Calculated properties

Calculations on hexagonal nickel nitride [#182] with r2SCAN yield a modulus of elasticity in shear of 80 GPa and a Young's modulus (Y) of 213 GPa.